Computed values

At the r2SCAN meta-GGA level, Zr4Ru2NiGa [R-3m] shows a volumetric mass density of 8.229 g/cm3, a nearest-neighbor distance averaged over all atoms of 2.774 Å, an a of 4.630 Å, a lattice parameter c of 22.68 Å and a ⟨dNN⟩ (Zr site, 14-fold coordination) of 3.024 Å. At the r2SCAN meta-GGA level, Y5Mo2Se12 [C2/m] shows a volumetric mass density of 5.296 g/cm3, a nearest-neighbor distance averaged over all atoms of 2.674 Å, an a of 15.55 Å, a b-axis length of 7.235 Å, a lattice parameter c of 9.269 Å and a cell angle beta (conventional cell) of 107.7 °. At the r2SCAN meta-GGA level, Cu3Pb [I4/mmm] shows a volumetric mass density of 10.91 g/cm3, a nearest-neighbor distance averaged over all atoms of 2.758 Å, an a of 3.984 Å, a lattice parameter c of 7.628 Å and a minimum distance from Pb to any other atom of 2.758 Å. According to r2SCAN meta-GGA, Be4RuGe [F-43m] has a volumetric mass density of 6.095 g/cm3, a nearest-neighbor distance averaged over all atoms of 2.281 Å, an a of 6.114 Å and a ⟨dNN⟩ (Ru site, 16-fold coordination) of 2.562 Å. According to r2SCAN meta-GGA, Fe2Ni4SeS3 [Cm] has a volumetric mass density of 6.957 g/cm3, a nearest-neighbor distance averaged over all atoms of 2.173 Å, an a of 10.88 Å, a b-axis length of 4.803 Å, a lattice parameter c of 5.508 Å and a cell angle beta (conventional cell) of 120.1 °. At the r2SCAN meta-GGA level, WRu6 [Immm] shows a volumetric mass density of 13.31 g/cm3, a nearest-neighbor distance averaged over all atoms of 2.567 Å, an a of 2.695 Å, a b-axis length of 4.188 Å, a lattice parameter c of 17.48 Å and a ⟨dNN⟩ (Ru site, 8-fold coordination) of 2.662 Å. According to r2SCAN+rVV10, Ge2Sn3ZnO6 [P4mm] has a volumetric mass density of 5.852 g/cm3, a nearest-neighbor distance averaged over all atoms of 2.090 Å, an a of 3.738 Å, a lattice parameter c of 13.46 Å and a ⟨dNN⟩ (Ge site, 4-fold coordination) of 2.095 Å. According to HSE06 hybrid DFT, KInI3 [R3] has a volumetric mass density of 3.877 g/cm3, a nearest-neighbor distance averaged over all atoms of 3.109 Å, an a of 8.538 Å, a lattice parameter c of 21.77 Å and a first-shell ⟨d⟩ at the I site of 2.947 Å.